DFT results

Compound	Space group	System	Theory	Remark	Result
Rh(111) with 4.0 F per nm² on its terrace	-	etch step *RhF2 + *F → RhF3(g) (the Rh is an adatom, and takes F from the terrace), 0.99 nm² cell	r2SCAN+rVV10	not checked against measurements; its electronic state is in doubt; r2SCAN+rVV10's magnetism here may be an artefact	reaction energy (to the adsorbed products, before desorption) 0.27 eV; reaction energy (to the adsorbed product in its lowest form found) 0.08 eV
gaseous NiCl2(NH3)	-	name: amminedichloronickel	binary-encounter-Bethe (BEB) theory on Hartree-Fock orbitals with an ωB97M-V threshold	not checked against measurements; Hartree-Fock's electronic state may differ from DFT's	total electron-impact ionization cross section at 12 eV 0.224 Å²; total electron-impact ionization cross section at 15 eV 1.83 Å²; total electron-impact ionization cross section at 20 eV 4.39 Å²; total electron-impact ionization cross section at 30 eV 7.97 Å²; total electron-impact ionization cross section at 50 eV 11.0 Å²; total electron-impact ionization cross section at 70 eV 11.8 Å²
HfZrO₄	#2	Cr(Zr), ordered alloy	HSE	-	distance from the Cr atom to its nearest neighbour, O (charge -1) 1.92 Å; displacement of the Cr atom from the lattice site (charge -1) 0.26 Å; distance from the Cr atom to its nearest neighbour, O (charge -2) 1.97 Å; displacement of the Cr atom from the lattice site (charge -2) 0.50 Å
aqueous Si–O hydrolysis (cluster: Si(OH)₃-OSiH₃, model for: SiO₂, reagent: H2O, assisting species: HF)	-	3 additional explicit water molecules, 1 M etchant, associative mechanism	LC-ωPBE-D3(BJ)/SMD//B3LYP-D4	this method missed its lab check	Gibbs energy of the reactant complex relative to the separated reactants (25 °C) 28.8 kJ/mol; Gibbs energy of the first transition state relative to the separated reactants (Si-O forms, 25 °C) 66.9 kJ/mol; Gibbs energy of the first intermediate relative to the separated reactants (adduct, 25 °C) 62.2 kJ/mol; Gibbs energy of the second intermediate relative to the separated reactants (adduct, 25 °C) 87.8 kJ/mol; Gibbs energy of the third intermediate relative to the separated reactants (adduct, 25 °C) 82.0 kJ/mol; Gibbs energy of the product complex relative to the separated reactants (25 °C) 41.3 kJ/mol